Calculated properties

Task: estimate the DFT-r2SCAN result for cleavage fracture on a (100) plane decorated with Li_Cu substitutional defects in Cu in Fm3̄m, no. 225 (3.92 Li per nm² or 1 per 4 primitive cells of the plane, neutral cell, cut between atomic planes 1.79 Å apart).
Answer: traction (at a rigid opening of 2.2 Å) 4.55 GPa

Task: estimate the HISS result for a Si-site vacancy with H added, near the interface of SiO₂ on the polar faces of 4H-SiC (0.7 Å into the 4H-SiC from interface 1, the Si face, (0001), of 4H-SiC against SiO2) (remark: one site in one model; the defect moves or rebonds away from this site; includes a wider rearrangement of the stack; not checked against measurements).
Answer: binding energy (positive if bound) relative to a free H atom (charge 0 before and after) 3.78 eV and binding energy (positive if bound) relative to a free H atom (Fermi level at mid-gap of 4H-SiC) 2.92 eV

Task: estimate the r²SCAN+rVV10 on rescaled r²SCAN geometries result for N bound to the Mo vacancy in MoP in P6̄m2, no. 187 (N next to 3 P and 1 Mo, including the vacancy's formation, N taken from N2 gas, removed Mo referred to the pure element) (remark: not checked against measurements).
Answer: solution energy (without zero-point energy) 3.87 eV and solution energy (with zero-point energy from r2SCAN) 3.89 eV

Q: What does ωB97X-D3(BJ) give for a ligand-transfer intermediate in the gas-phase reaction W(CH₃)F₅ + Al(CH₃)₃ → W(CH₃)₂F₄ + Al(CH₃)₂F (singlet, with both the old and the new bonds)?
A: The Al-F distance (bond that the reaction forms) is 1.74 Å and the Al-F Mayer bond order (bond that the reaction forms) is 0.71.

Task: estimate the PBEsol on rescaled r²SCAN geometries result for an isolated [0001] nanowire with a diameter of 0.61 nm, made of VSi₂ in P6₂22, no. 180 (15 atoms per repeat, as V5Si10) (remark: partly reconstructed from the ideal cut; functionals differ widely on its moments; its moments gain little, and may vanish with more k-points).
Answer: density of states at the Fermi level 0.670 states/(eV atom)

Q: What does r²SCAN+rVV10 with HSE06 band edges give for interstitial Ti in Ge4Se3S in P-1 (an ordered alloy, with chemical potentials relative to the elements of 0 eV for Ti) (remark: a lower state may be missing; not checked against measurements)?
A: The formation energy with Fermi level at valence band top (charge -2) is 3.00 eV and the formation energy with Fermi level in mid gap is 0.26 eV.

Q: What does r²SCAN-D4/SMD//B3LYP-D4 with 12 explicit outer waters give for the formation of [Ir(C₃H₂O₄)(H₂O)₄]⁺ from [Ir(H₂O)₆]³⁺ and C₃H₂O₄²⁻ in aqueous solution with release of 2 H₂O (ligand, in any protonation state: malonate) (remark: the same calculation in ωB97M-V/SMD missed its lab check; the method's mean absolute error on like measurements is 2.9 log units)?
A: The log10 of the binding constant at 25 °C is 15.1.

Task: estimate the HISS result for Ga at the Mg position in rocksalt MgO (net spin 1 μB at charge 0 and 0 μB at charge -1) (remark: one charge is never the lowest (negative U); such values missed their lab check).
Answer: emission width at 0 K (hole capture at charge -1) 0.78 eV